[B2GP-PLYP-D3(BJ)//ωB97X-D3(BJ)] gas-phase dissociation c-C4H2F4 → C4HF4 (SMILES FC1(F)[C]=CC1(F)F) + H, parent molecule: 3,3,4,4-tetrafluorocyclobutene (remark: not checked against measurements): energy required to break the bond at T = 0 K = 4.95 eV
[ωB97M-V//ωB97X-D3(BJ)] reaction AlH2(NH3)(g) → AlH2(g) + NH3(g) (remark: not checked against measurements): energy required to break the bond at T = 0 K = 0.92 eV
[CCSD(T)//ωB97X-D3(BJ)] the gas-phase dissociation H3PO3 → HOPHO2 + H, parent molecule: phosphonic acid (remark: not checked against measurements): energy required to break the bond at T = 0 K = 4.96 eV
[r2SCAN-D4//ωB97X-D3(BJ)] F atom loss from gaseous WOF2 to form WOF (remark: not checked against measurements): energy required to break the bond at T = 0 K = 6.11 eV
[PBE0-D3(BJ)//ωB97X-D3(BJ)] I atom loss from gaseous CH2I2 to form CH2I (remark: not checked against measurements): energy required to break the bond at T = 0 K = 2.13 eV
[ωB97M-V//ωB97X-D3(BJ)] gas-phase dissociation SnMe3(SiH3) → SnMe3 + SiH3 (remark: not checked against measurements): energy required to break the bond at T = 0 K = 2.89 eV
[ωB97M-V//ωB97X-D3(BJ)] Cl atom loss from gaseous HfCl3 to form HfCl2 (remark: not checked against measurements): energy required to break the bond at T = 0 K = 5.04 eV
[B2GP-PLYP-D3(BJ)//ωB97X-D3(BJ)] gas-phase dissociation GeCl2(py) → GeCl2 + pyridine, py: pyridine (remark: not checked against measurements): energy required to break the bond at T = 0 K = 1.06 eV
[r2SCAN-D4//ωB97X-D3(BJ)] Br atom loss from gaseous TeOBr2 to form TeOBr (remark: not checked against measurements): energy required to break the bond at T = 0 K = 2.15 eV
[r2SCAN-D4//ωB97X-D3(BJ)] F atom loss from gaseous OsF3 to form OsF2 (remark: not checked against measurements): energy required to break the bond at T = 0 K = 4.14 eV
[r2SCAN-D4//ωB97X-D3(BJ)] H atom loss from gaseous HCN to form CN, parent molecule: hydrogen cyanide (remark: not checked against measurements): energy required to break the bond at T = 0 K = 5.31 eV
[ωB97M-V//ωB97X-D3(BJ)] H atom loss from gaseous GeHBr to form GeBr (remark: not checked against measurements): energy required to break the bond at T = 0 K = 2.75 eV
[CCSD(T)//ωB97X-D3(BJ)] the gas-phase dissociation Al(GeH3)Cl2 → AlCl2 + GeH3 (remark: not checked against measurements): energy required to break the bond at T = 0 K = 2.99 eV
[r2SCAN-D4//ωB97X-D3(BJ)] gas-phase dissociation Cr(acac) → Cr + acac, acac: acetylacetonato (remark: not checked against measurements): energy required to break the bond at T = 0 K = 3.35 eV
[B2GP-PLYP-D3(BJ)//ωB97X-D3(BJ)] the gas-phase dissociation BH2(tBu) → BH2 + tBu (remark: not checked against measurements): energy required to break the bond at T = 0 K = 3.97 eV
[PBE0-D3(BJ)//ωB97X-D3(BJ)] gas-phase dissociation TeCl(SMe) → Te(SMe) + Cl (remark: not checked against measurements): energy required to break the bond at T = 0 K = 2.62 eV
[B2GP-PLYP-D3(BJ)//ωB97X-D3(BJ)] reaction GaH3(NH3)(g) → GaH3(g) + NH3(g) (remark: not checked against measurements): energy required to break the bond at T = 0 K = 0.83 eV
[CCSD(T)//ωB97X-D3(BJ)] F atom loss from gaseous SiHF to form SiH (remark: not checked against measurements): energy required to break the bond at T = 0 K = 6.16 eV
[B2GP-PLYP-D3(BJ)//ωB97X-D3(BJ)] gas-phase dissociation SnMe3(SMe) → SnMe3 + SMe (remark: not checked against measurements): energy required to break the bond at T = 0 K = 3.10 eV
[CCSD(T)//ωB97X-D3(BJ)] the gas-phase dissociation AlCl(NHMe) → AlCl + NHMe (remark: not checked against measurements): energy required to break the bond at T = 0 K = 2.18 eV
[r2SCAN-D4//ωB97X-D3(BJ)] H atom loss from gaseous ZnH(NiPr2) to form Zn(NiPr2) (remark: not checked against measurements): energy required to break the bond at T = 0 K = 3.43 eV
[B2GP-PLYP-D3(BJ)//ωB97X-D3(BJ)] reaction MoCl(CO)2(g) → MoCl(CO)(g) + CO(g) (remark: not checked against measurements; a ground state's spin is unsure): energy required to break the bond at T = 0 K = 1.44 eV
[PBE0-D3(BJ)//ωB97X-D3(BJ)] gas-phase dissociation HNEt2 → NEt2 + H, parent molecule: diethylamine (remark: not checked against measurements): energy required to break the bond at T = 0 K = 3.78 eV
[B2GP-PLYP-D3(BJ)//ωB97X-D3(BJ)] gas-phase dissociation Se(NMe2)(OH) → Se(NMe2) + OH (remark: not checked against measurements): energy required to break the bond at T = 0 K = 2.52 eV